Simulation summary

Compound & Symmetry & Case & Method & Remark & Result & lab value \\
\hline
SnGeS2Se2 & C2/m & - & HSE06+D3 & - & calculated band gap 1.0 eV & - \\
Zr₃Co₈Ni & Cm, no. 8 & neutral Zr-on-Co antisite defect (site 1 of 4), 36-site supercell & DFT (PBEsol) & doubtful: it relaxed to a cell whose proportions differ from the given one's by over 8% & density of states within about 0.4 eV of the Fermi level 1.317 states/eV per atom; spin polarisation near the Fermi level -30.59 %; net spin moment of the cell 12.78 μB; largest spin moment on one atom 0.853 μB & - \\
MgZn₃SSe₃(010) & Cm, no. 8 & 10.0 Å slab & DFT-LDA & - & ionization potential 6.2 eV & - \\
MgIn₂SnO₆ & R3, no. 146 & - & MACE-MPA-0 (machine-learned potential) & - & volume 12 Å³/atom & - \\
Ag₂CdGeS₄ & Pna2₁, no. 33 & Au atom occupying a Cd lattice site, 1 in every 4 substituted & HSE06 hybrid DFT & - & calculated widest gap near the Fermi level 1.599 eV; calculated gap between filled and empty levels 0.000 eV & undoped Ag2CdGeS4 (orthorhombic, Pna2_1, Pna21): band gap = 2.32 eV \\
D019 Ti₃Al & - & Ir atom occupying a Ti lattice site, 1 in every 18 substituted & PET-OMAD-S+D3(BJ) (machine-learned potential) & - & substitution energy -1.1 eV & - \\
NbPd & - & slab model of the (100) surface, around 9 Å in thickness, indices relative to the ordered structure's axes, outermost Nb exchanged for V & HSEsol & doubtful & work function 4.0 eV & - \\
Zr₂WMoS₈ & Pm, no. 6 & neutral vacancy on the S sublattice (site 2 of 8), relative to the pure elements, supercell of 24 atoms & rVV10 & - & formation energy 2.5 eV & - \\
HfPtPdCu & I-4m2 & - & PET-MAD-S 1.6 (machine-learned potential) & - & volume 15 Å³/atom & - \\
Hf₂ZrTiSi₈ & C222, no. 21 & neutral Zr-on-Hf antisite defect, relative to the pure elements, supercell of 24 atoms & r2SCAN meta-GGA & - & formation energy -0.1 eV & - \\
ordered Na₀.₇₅Li₀.₂₅I & Cmmm, no. 65 & Pb atom occupying a Na lattice site (site 2 of 2), 1 in every 12 substituted & vdW-DF2 & - & net spin moment of the cell 0.999 μB; largest spin moment on one atom 0.302 μB & - \\
mitrofanovite Pt₃Te₄ & - & Au atom occupying a Pt lattice site (next to 6 Te), 1 in every 12 substituted & HSE06 hybrid DFT & doubtful: it includes the strain energy of another functional's geometry & substitution energy 1.8 eV & - \\